Calculated properties

Compound & Space group & Case & Method & Remark & Result \\
\hline
Mg–Fe pair (neutral atoms, isolated) & - & lowest electronic state found, relative to the separate atoms & scalar-relativistic PBE0 & not checked against measurements & pair potential V(r) at r = 0.45 Å 855.0 eV; pair potential V(r) at r = 0.5 Å 626.0 eV; pair potential V(r) at r = 0.6 Å 361.1 eV; pair potential V(r) at r = 0.7 Å 224.7 eV; pair potential V(r) at r = 0.8 Å 143.5 eV; pair potential V(r) at r = 0.9 Å 90.39 eV \\
Cl at the coincidence interface of Ir(111) with N-terminated TiN(111) & - & one solute atom per 1.02 nm², matched at 16:13 surface cells, rotated by 13.9°, TiN strained by 0.8% and 0.8% & DFT (PBEsol) & not checked against measurements; an idealized interface, with no sites tried inside the TiN & ΔE$_{seg}$ for the most stable segregation site, bulk Ir substitutional reference (negative = attractive) -3.61 eV \\
the gas-phase dissociative electron attachment e⁻ + MnI3 → MnI2⁻ + I & - & - & CCSD(T)//ωB97X-D3(BJ) & not checked against measurements & thermochemical threshold at 0 K -0.85 eV \\
aqueous Si–Si oxidation with HO$_2$⁻ as the oxidant at the SiH$_2$-Si edge unit of a Si(100) cluster model (ten-atom Si cage, dangling bonds saturated with hydrogen) & - & 3 further explicit waters, etchant at 1 mol/L, multistep oxidation & LC-ωPBE-D3(BJ)/SMD//B3LYP-D4 & this method missed its lab check & largest free energy barrier at 25 °C measured from the reactants or any preceding minimum 71.4 kJ/mol; log10(k$_{Eyring}$/s⁻¹) per bond at 25 °C with 1 mol/L etchant 0.3 \\
clean GaN (10$\bar{1}$0) facet & - & reaction Mg(C5H5)2(g) → MgC5H5* + C5H5* (dissociative adsorption; MgC5H5 goes to the N atom and C5H5 to the Ga atom) at two top atoms that surface each other across a trough (bare Ga and bare N), 1.32 nm² cell & ωB97M-V//r²SCAN+rVV10 & not checked against measurements & ΔE$_{rxn}$ from the separated reactants to the product -2.56 eV \\
InGaZnO$_4$ & P2/m & Au-for-Ga substitution (AuGa), with its cations ordered, net spin 0 μB at charge 0 and 1 μB at charge -1 & HISS & such values missed their lab check & PL band width W(0 K) for hole capture by the -1 state 0.44 eV \\
antipolar orthorhombic Pbca ZrO$_2$ with a germanium cation fraction of 6.25% & - & clamped to the polar phase's (111) plane at +1% biaxial strain, in its own lowest orientation, one quasi-random Zr30Ge2O64 cell & r2SCAN meta-GGA & not checked against measurements & shortest pseudocubic lattice parameter 5.068 Å; intermediate pseudocubic lattice constant 5.118 Å; longest pseudocubic axis 5.279 Å \\
clean W(110) surface & - & reaction Hf(MeCp)2Me(OMe) → Hf(MeCp)2(OMe)* + Me* (Hf(MeCp)2Me(OMe) = methoxo(methyl)bis(methylcyclopentadienyl)hafnium) at a full inhibitor layer of (dimethylamino)trimethylsilane (bound by SiMe3(NMe2) → SiC5H14N* + ½ H2; 2.0 per nm²), less one molecule per cell,, 1.48 nm² cell, gas at 10 Pa & transition-state theory on optB88-vdW//r²SCAN+rVV10 & not checked against measurements; from a constrained structure, not a true saddle; the product can fall back, so it assumes a further step that takes 1 s; with estimated vibrations & log10 of the net turnover frequency in s⁻¹ at 150 °C, neglecting competing reactions -0.1; log10 of the net turnover frequency in s⁻¹ at 250 °C, neglecting competing reactions -0.9; log10 of the net turnover frequency in s⁻¹ at 350 °C, neglecting competing reactions -3.5 \\
single hydrogen atom at an oxygen vacancy site in amorphous In-Ga-Zn oxide, cation ratio In:Ga:Zn = 4:2:3 & - & - & HSE06 hybrid DFT & a learned potential made the glass; not checked against measurements & SD over sites of the vacancy-filling reaction energy per H atom, H$_2$ gas as source, charge 0 before and +1 after filling, E$_F$ = E$_{CBM}$ 0.31 eV; SD over sites of the vacancy-filling reaction energy per H atom, H$_2$ gas as source, charge +2 before and +1 after filling, E$_F$ = E$_{CBM}$ 0.31 eV \\
one Al atom on free-standing monolayer 1H-MoTe2 with two Te vacancies, one in each face and as close as they can be & - & where it lands, in a periodic sheet of 61 atoms & r²SCAN+rVV10 & - & HOMO energy relative to the vacuum level on the atom's side -4.89 eV; lowest unoccupied level relative to vacuum on the atom side -4.31 eV \\
antipolar orthorhombic (Pbca) Hf0.5Zr0.5O2 with Ti on 25% of the cation sites & - & stress-free, one quasi-random Hf12Zr12Ti8O64 cell & r²SCAN+rVV10 & not checked against measurements & total energy difference with respect to the polar Pca2_1 polymorph -7.2 meV per formula unit \\
amorphous 1:2:1 indium-gallium-zinc oxide & - & In atom (bonded to 5 O; to 6 O without the defect; 2.39 Å from the defect) at an O vacancy (charge +2; the missing O was bonded to 1 In and 2 Ga; nearest metals Ga at 2.1 Å, In at 2.4 Å, Ga at 2.5 Å, Ga at 3.2 Å and Ga at 3.4 Å) & r2SCAN meta-GGA & such values missed their lab check, which had only other elements; a learned potential made the glass & ¹¹⁵In quadrupolar coupling constant C_Q 134 MHz; electric-field-gradient (EFG) asymmetry η 0.43 \\
Fe–Se pair (neutral atoms, isolated) & - & lowest electronic state found, spin-unrestricted & scalar-relativistic r²SCAN & - & number of unpaired electrons (n$_α$ − n$_β$) at r = 2 Å 4 \\
zinc-blende GeSi & F-43m & Ta on Si's site, ordered model, charge +1, Ta relaxed off the site, like an interstitial beside a vacancy, no free-carrier scattering, 1e20 defects/cm³ & PBEsol (partly with r²SCAN force constants) + T-matrix and Boltzmann transport & the same calculation in r2SCAN missed its lab check on dopants that give free carriers; from a small supercell, whose images affect the defect strongly; the real, disordered material conducts heat much less well; the force constants are rough & average inverse relaxation time for phonon-defect scattering at 0.5 THz 0.12 ns⁻¹; average inverse relaxation time for phonon-defect scattering at 1 THz 3.1 ns⁻¹; average inverse relaxation time for phonon-defect scattering at 1.5 THz 140 ns⁻¹; average inverse relaxation time for phonon-defect scattering at 2 THz 110 ns⁻¹; average inverse relaxation time for phonon-defect scattering at 3 THz 150 ns⁻¹; average inverse relaxation time for phonon-defect scattering at 4 THz 170 ns⁻¹ \\
a-Al$_2$O$_3$ with chemisorbed Ru(EtCp) (OH: 7.2 nm⁻², bound through O, formed from Ru(EtCp)2 + O-H* with EtCpH released) & - & H2 adsorbed, 1.11 nm² cell, gas at 10 Pa & transition-state theory on HSE06-D3(BJ)//r²SCAN+rVV10 & not checked against measurements; one patch of a glass that a learned potential made; the adsorbed molecule has a nearly broken bond; the slab has a lower form & log10 θ$_{mol}$,eq (fractional, non-reactive) at 250 °C -9.6 \\
single O-for-Nb substitution 4.1 Å under the terminating Si plane of NbSi$_2$(10$\bar{1}$2) & - & O relaxes off the site & RPBE on rescaled rev-vdW-DF2 geometries & the same calculation in rev-vdW-DF2 missed its lab check on pure metals & reaction energy for substituting O for Nb, consuming H$_2$O(g) and releasing H$_2$(g) and Nb(s) 4.50 eV \\
gas-phase conversion of RhH(CO)$_4$ to Rh(SiH$_3$)(CO)$_4$ via silylation by SiH$_4$ with release of H$_2$ & - & - & ωB97X-D3(BJ) & - & new Rh–Si bond length in the first product 2.40 Å; Mayer bond order of the new Rh-Si bond in the first product 0.79; charge on Rh in the first product from Hirshfeld population analysis 0.15 e; r(H-H) for the newly formed bond in product 2 0.76 Å; MBO of the newly formed H–H bond in the second product 1.00 \\
amorphous indium zinc oxide with an atomic In:Zn ratio of 1:3 & - & Zn atom (bonded to 3 O and 1 H; to 4 O without the defect; 1.65 Å from the defect) at an O vacancy holding two H (charge 0; as two H on metals; the missing O was bonded to 1 In and 3 Zn; nearest metals Zn at 2.1 Å, Zn at 2.1 Å, Zn at 2.3 Å, In at 2.3 Å and Zn at 3.2 Å) & LAK on r²SCAN geometries & such values missed their lab check; a learned potential made the glass & ⁶⁷Zn quadrupole coupling constant (C_Q) 11.5 MHz \\
CF$_2$C(O)CC(CF$_3$)O* → CC(CF$_3$)O* + CF$_2$CO* on Rh(211) & - & - & harmonic transition-state theory on optB88-vdW//rev-vdW-DF2 & the same calculation in rev-vdW-DF2 missed its lab check on barriers & base-10 logarithm of the forward reaction rate constant in s⁻¹ at 200 °C 3.0; base-10 logarithm of the forward reaction rate constant in s⁻¹ at 300 °C 4.8; base-10 logarithm of the forward reaction rate constant in s⁻¹ at 400 °C 6.1; log10 of the reverse reaction rate per site in s⁻¹ at unit coverages and 300 °C -0.8 \\
N_O in amorphous In-Ga-Zn-O (In:Ga:Zn = 3:2:1) & - & charge +1, as N bonded to an O, with O bonded to In at 2.15 Å, In at 2.16 Å, Ga at 2.28 Å, and N bonded to Ga at 1.89 Å, Ga at 1.95 Å, In at 2.38 Å & r2SCAN meta-GGA & a learned potential made the glass & O–N distance 1.522 Å; wavenumber of the highest harmonic normal mode of the defect in a frozen host 825 1/cm; Bader charge q$_{Bader}$ of that O -0.90 e; Bader charge q$_{Bader}$ of that N -0.92 e \\
clean Ru(0001) surface & - & F atom (in F3S; bonded to S; F-S 1.69 Å) of reacted SF4 (split into F3S (on Ru) and F (on Ru)), coverage 0.99 per nm² & RPBE ΔSCF on r²SCAN+rVV10 geometries & not checked against measurements; other products may be lower & chemical shift ΔE$_b$ of the F 1s photoelectron line against its mean position for the different S-bonded F atoms in SF$_4$ vapour, on adding the substrate's work function before adsorption -5.17 eV \\
4H-SiC & - & Si monovacancy paired with H in an interstitial position (V$_{\mathrm{Si}}$–H$_{\mathrm{i}}$), 4H polytype, charge 0, spin 3/2, on the hexagonal site of Si, about C3v symmetry, nucleus: C with 3 Si at 1.84 to 1.85 Å, with the most spin, mean of 3 alike & HSE06 hybrid DFT & a state with opposed spins is lower; not HSE06's ground state & isotropic ¹³C hyperfine coupling constant 32.9 MHz; dipolar part of the ¹³C hyperfine interaction, (A∥ − A$_{iso}$)/2 21.4 MHz; spin-up minus spin-down electron count in the atom's Voronoi cell 0.737 electrons; net s-electron spin within the atom's projector augmented-wave sphere 0.026 electrons; PAW-sphere p spin population of the atom 0.365 electrons \\
amorphous SiBCN network in which 8% of the atoms are hydrogen (simulation cell Si$_{28}$B$_{24}$N$_{54}$C$_8$H$_{10}$) & - & one H2O molecule, at one cell's bottleneck, centred 1.7 Å from the nearest atom of the undisturbed glass, closest contact O to B 1.63 Å, at the transition state & r²SCAN+rVV10 & the glass is a bond-switching model; for the intact gas, which may also react with the glass; the gas only turns or shifts at the saddle & highest harmonic vibrational wavenumber of the guest in the rigid glass 3630 1/cm; guest harm. vib. freq. (2nd highest, glass fixed) 3550 1/cm; 3rd highest harmonic frequency of the guest (host atoms fixed) 1590 1/cm; 4th highest harmonic eigenfrequency of the guest with the glass immobilised 800 1/cm; 5th highest harmonic eigenfrequency of the guest with the glass immobilised 650 1/cm; 6th highest harmonic eigenfrequency of the guest with the glass immobilised 470 1/cm \\
Mg-Si co-doped wurtzite GaN with 16.7% Mg and 16.7% Si on the cation sites & - & stress-free, one quasi-random Ga32Mg8Si8N48 cell, uniform polarization reversal through the layered hexagonal structure & r²SCAN+rVV10 & not checked against measurements & polarization reversal barrier 424.6 meV per formula unit; total energy change on polarization reversal with the dopant configuration frozen 3.1 meV per formula unit; spontaneous polarisation along c, taken as half the switched charge 134.5 μC/cm² \\